First-principles data

Within hybrid DFT (HSE06), LiCaAs [No. 129] is found to have an average volume per atom of 20.7 Å³/atom.

Within DFT (r2SCAN), Np2Pd2In [P4/mbm] (remark: not the ground state) is found to have an average volume per atom of 23.0 Å³/atom.